Crystal & Case & Theory & Remark & ΔG(lower → upper point) at T = 25 °C using the barrier-determining pair from ωB97M-V [kJ/mol] \\
\hline
aqueous-phase Si–Br bond cleavage by H2O in a Si(SiH$_{3}$)$_{3}$–Br cluster representing silicon after halogen etching & associative mechanism, in pure water, 6 extra water molecules treated explicitly & B3LYP-D4/C-PCM & this method missed its lab check; rough, as its top isn't a saddle & 32.5 \\
the aqueous cleavage of the Si-Br bond of Si(SiH3)3-Br (a cluster model of silicon after a halogen's etch) by F⁻ & 2 further explicit waters, etchant at 1 mol/L, associative path & B3LYP-D4/C-PCM & this method missed its lab check; rough, as its top isn't a saddle & 37.5 \\